When oxygen vacancy in TaN(001)/amorphous SiO2/TaN(001) capacitor stack with 4.0 nm⁻² of additional oxygen (in the a-SiO2 dielectric, 5.8 Å from the terminating plane of the electrode at interface 2, first shell of 2 Si, density per area 8.0×10¹³ cm⁻²) is calculated with LAK (remark: one site in one model; unstable Bader basins), the number of Bader electrons that the electrode gains from the defect is 0.01.

We ran DFT (PBEsol) on Nb-for-Hf substitution in amorphous HfO2 and amorphous SiO2 sandwiched between TiN(001) electrodes with 1.7 extra O per nm² (2.6 Å from the electrode surface plane at interface 1 (a-HfO2), coordinated by 1 N + 6 O, 8.6×10¹³ cm⁻²) (remark: one site in one model) and found that its number of Bader electrons that the electrode gains from the defect is 0.00 and its Bader charge of the Nb atom is 2.36 e.